At the LAK on r2SCAN geometries level, an O atom (bonded to 3 In and 1 Ga; 2.94 Å from the defect) at an O vacancy holding one H (charge +1; as H on metal; the missing O was bonded to 2 In and 1 Zn; nearest metals Zn at 1.8 Å, In at 2.1 Å, In at 2.1 Å, Ga at 3.3 Å and Zn at 3.5 Å) in amorphous InGaZnO4 quenched at 3 K/ps (remark: such values missed their lab check; a learned potential made the glass) shows a ¹⁷O quadrupole coupling constant (C_Q) of -2.12 MHz. At the LC-ωPBE-D3(BJ)/SMD//B3LYP-D4 level, Si(OH)3-H oxidation at the Si-H bond (oxidant: H2O2, solvent: water) (with 3 extra water molecules treated explicitly, 1 mol L⁻¹ etchant, oxidation via a multistep mechanism) (remark: this method missed its lab check) shows a ΔG‡(25 °C, largest rise from reactants or any earlier minimum) of 145.6 kJ mol⁻¹ and a decadic logarithm of the Eyring–Polanyi rate per bond in s⁻¹ at 25 °C with etchant at 1 mol dm⁻³ of -12.7.